hydrogen–vacancy complex (one H in V_O) in low-density amorphous InGaZnO4 with ρ = 4.75 g/cm³ / DD-PBE0 (remark: a learned potential made the glass; not checked against measurements) / standard deviation across sites of the minimum activation energy for a single hop of H from a metal to a hydroxyl, in the +1 charge state: 0.39 eV / spread (1σ) over sites in the smallest single-hop diffusion barrier of H among the cations, charge state +1: 0.67 eV